Simulation summary

a Si vacancy near the interface of pseudomorphic Ge on Si(001), 3.4 Å into the Si from interface 1, at a site bonded to 4 Si / HSE06 (remark: one site in one model; one charge is only metastable; a nearby site is lower; a lower state of another sort isn't counted; the defect moves or rebonds away from this site; this method missed its lab check; includes rebonding) / vertical (Franck–Condon) transition level from charge state 0 to -1, above EV of Ge 0.01 eV / reorganisation energy released in charge state -1 after vertical charge transition from 0 0.24 eV / configuration coordinate displacement ΔQ for the 0/-1 transition 9.7 amu^½ Å
interstitial O near the Al2O3/Ge(001) interface, 1.5 Å into the Ge from interface 2, the lower (001) face of Ge against Al2O3, bonded to 2 Ge at charge 0, bonded to 1 Al + 2 Ge at charge -2 / HSE06 (remark: one site in one model; a metastable level; not converged with the cell's size; this method missed its lab check) / vertical (Franck–Condon) transition level from charge state -2 to -1, above EV of Ge 0.17 eV / reorganisation energy released in charge state -1 after vertical charge transition from -2 0.39 eV / configuration coordinate displacement ΔQ for the -1/-2 transition 3.6 amu^½ Å